Formula & Space group & Case & Functional & Result & measured \\
\hline
bcc strontium & - & (001)-oriented surface, film thickness 16.3 Å & r2SCAN+rVV10 & E_vac − E_F 2.60 eV & Sr (fcc, Fm-3m): work function = 2.59 eV \\
CaI2 & Pnnm & neutral H interstitial, 24-atom cell & DFT (LDA) & calculated ε(lowest unoccupied) − ε(highest occupied) 0.785 eV & - \\
SiGe & R-3m & (10-10) surface, 5.7 Å film, hydrogen-capped & DFT-PBE & calculated minimum vertical band gap 1.597 eV & - \\
Li2GaAlGe2 & R3m & - & DFT-r2SCAN & calculated largest E_g near the Fermi energy 0.332 eV; calculated ε(lowest unoccupied) − ε(highest occupied) 0.332 eV & - \\